ScIrSi₃ (I4mm), uniaxial strain ε = +3% along [110]
functional: r²SCAN+rVV10
density of states within about 0.2 eV of the Fermi level: 0.286 states/eV per atom